Calculated properties

According to a mean-field microkinetic model on optB88-vdW//rev-vdW-DF2 (worse than guessing on published processes), thermal ALD of Rh on Rh(211) using sequential pulses of Rh(acac)3, O₂ and H₂ (doses: 10 Pa for 2 s then 100 Pa for 10 s then 100 Pa for 10 s, with 5 s purges, acac: acetylacetonate) (remark: this model missed its lab check; every site acts as a step edge in the model; the model has no sink for the precursor's carbon, so any that stays limits growth; saturation is unsure, as dense layers rebuild the surface; self-limited growth) has a net Rh gain per ALD cycle at a substrate temperature of 200 °C of 0.82 atoms/nm², a net Rh gain per ALD cycle at a substrate temperature of 300 °C of 1.0 atoms/nm² and a net Rh gain per ALD cycle at a substrate temperature of 400 °C of 0.92 atoms/nm².